Computed values

We ran HSE06 on fluorine at the oxygen position in hafnium oxide (HfO2) [No. 29] (O sublattice position coordinated by 3 Hf atoms, mean separation 2.10 Å, total spin magnetization 1 μB (charge state 0), 0 μB (charge state -1), metastable state of the 0 defect) (remark: one charge is never the lowest (negative U); such values missed their lab check) and found that its reorganisation energy λ for q = 0, starting at the q = -1 equilibrium geometry is 1.37 eV, its mean number of phonons emitted (Huang–Rhys factor) on relaxing in charge state 0 from the charge -1 geometry is 61, its effective mode energy in charge state 0, one-dimensional 0/-1 configuration coordinate is 19 meV, its reorganisation energy λ for q = -1, starting at the q = 0 equilibrium geometry is 0.96 eV, its mean number of phonons emitted (Huang–Rhys factor) on relaxing in charge state -1 from the charge 0 geometry is 36 and its effective mode energy in charge state -1, one-dimensional 0/-1 configuration coordinate is 21 meV.

We ran HSE06 on a nitrogen–silicon divacancy in beta-silicon nitride (N sublattice position coordinated by 3 Si atoms, mean separation 1.74 Å, total spin magnetization 1 μB (charge state 0), 0 μB (charge state -1), metastable state of the 0 defect) (remark: such values missed their lab check) and found that its reorganisation energy λ for q = 0, starting at the q = -1 equilibrium geometry is 0.79 eV, its mean number of phonons emitted (Huang–Rhys factor) on relaxing in charge state 0 from the charge -1 geometry is 9.5, its effective mode energy in charge state 0, one-dimensional 0/-1 configuration coordinate is 74 meV, its reorganisation energy λ for q = -1, starting at the q = 0 equilibrium geometry is 0.90 eV, its mean number of phonons emitted (Huang–Rhys factor) on relaxing in charge state -1 from the charge 0 geometry is 10 and its effective mode energy in charge state -1, one-dimensional 0/-1 configuration coordinate is 83 meV.